Ti5Al2CN2 (R-3m); r2SCAN; lattice constant a: 3.016 Å; lattice constant c: 48.16 Å
Cu2GaAlSe4 (I-42m), Br substituting for Se, 1 in 16; r2SCAN; lattice constant a: 5.610 Å; lattice constant c: 11.28 Å; mean distance from the doped site to its 4 nearest neighbours: 2.714 Å; change in volume per atom: 2.264 %
InSb5Te9 (P3m1); r2SCAN+rVV10; lattice constant a: 4.282 Å; lattice constant c: 30.71 Å
Pt2Al3 (P-3m1), Zn substituting for Al (11-fold site), 1 in 27; r2SCAN; lattice constant a: 4.207 Å; lattice constant c: 5.199 Å; mean distance from the doped site to its 11 nearest neighbours: 2.803 Å; change in volume per atom: 0.013 %
RaAgSF (P4/nmm), Cd(Ag), substitution level 1/8; r2SCAN; lattice constant a: 4.343 Å; lattice constant c: 9.671 Å; mean distance from the doped site to its 4 nearest neighbours: 2.724 Å; change in volume per atom: 1.733 %
YAlO3 (Pnma), Ca substituting for Y, 1 in 8; r2SCAN; lattice constant a: 5.317 Å; lattice constant b: 7.377 Å; lattice constant c: 5.190 Å; mean distance from the doped site to its 8 nearest neighbours: 2.465 Å; change in volume per atom: 0.029 %
Zr3N2 (Immm); r2SCAN; lattice constant a: 3.283 Å; lattice constant b: 4.511 Å; lattice constant c: 9.900 Å
Ti5In3 (P63/mcm), Mg(In), substitution level 1/12; r2SCAN; lattice constant a: 8.063 Å; lattice constant c: 5.421 Å; mean distance from the doped site to its 11 nearest neighbours: 2.927 Å; change in volume per atom: -0.158 %
Mo3Zn (Pm-3n); r2SCAN; lattice constant a: 4.929 Å
Pd9CuSn2 (P4/mmm); r2SCAN; lattice constant a: 3.991 Å; lattice constant c: 11.61 Å
TaSn (P213); r2SCAN; lattice constant a: 5.419 Å; density: 12.51 g/cm³; mean distance to the nearest neighbour: 2.751 Å; shortest distance between two atoms: 2.751 Å
CsRb4Br5 (Immm), Sr substituting for Rb (site 2 of 2), 1 in 12; r2SCAN; lattice constant a: 4.969 Å; lattice constant b: 7.039 Å; lattice constant c: 24.85 Å; mean distance from the doped site to its 6 nearest neighbours: 3.118 Å; change in volume per atom: 0.961 %